HfO<sub>2</sub>/SiO<sub>2</sub>/(001) Si heterostructure, Hf atom (bonded to 7 O at 1.95 to 2.48 Å; 2.5 Å from the defect's centre; 4.7 Å into the amorphous HfO2 from the SiO2/HfO2 interface nearest the channel's upper face) at an O vacancy (charge +2; 4.5 Å into the amorphous HfO2 from the SiO2/HfO2 interface nearest the channel's upper face) in a stack | PBEsol ΔSCF on HSE06 geometries (remark: atoms' shifts narrowly missed their lab check; one small model of the interface; includes a wider rearrangement of the stack; without the defect, a final state kept from drawing electrons into an empty level; a final state kept from drawing electrons into an empty level; the frozen core made Hf's shifts 21% too large in test molecules) | Hf 4f binding energy shift with respect to the same atom without the defect -0.34 eV | Hf 4f core-level shift in the initial-state approximation, with respect to the same atom in the absence of the defect -0.26 eV | contribution of final-state screening to the hafnium 4f XPS shift compared with the same atom without the defect -0.08 eV
hafnon (hafnium silicate), La–vacancy complex (La<sub>Hf</sub>–V<sub>O</sub>), charge +1, atom: Hf with 7 O at 2.03 to 2.40 Å, 2.5 Å from the defect | PBEsol ΔSCF on r²SCAN geometries (remark: such values missed their lab check, which had only other elements; the frozen core may make Hf's shifts 10 to 20% too large) | Hf 4f XPS chemical shift relative to the defect-free host 0.49 eV
ordered Hf<sub>0.5</sub>Zr<sub>0.5</sub>O<sub>2</sub> [Pc], La–vacancy complex (La<sub>Hf</sub>–V<sub>O</sub>), polar orthorhombic phase, Hf and Zr in alternate (001) planes, charge -3, on the O site with 2 Hf at 2.04 to 2.13 Å and 1 Zr at 2.17 Å, atom: Hf with 6 O at 2.07 to 2.30 Å, 2.1 Å from the defect | HSE06 ΔSCF on r²SCAN geometries (remark: such values missed their lab check, which had only other elements; the frozen core may make Hf's shifts 10 to 20% too large) | Hf 4f XPS chemical shift relative to the defect-free host -2.00 eV